Calculated properties

## LaLu2TaO7 (Cmcm), Ti-on-Ta substitution, 1 in every 4 substituted
DFT-r2SCAN results
remark: doubtful: the moment doesn't fit the electron count, so bands are partly filled on this k-mesh
total spin magnetic moment of the cell: 0.697 Bohr magnetons
largest local magnetic moment (spin contribution): 0.071 Bohr magnetons

## InGaZnO4 (R3m), Mg-on-In substitution, 1 in every 4 substituted
DFT-r2SCAN results
total spin magnetic moment of the cell: 1 Bohr magnetons
largest local magnetic moment (spin contribution): 0.097 Bohr magnetons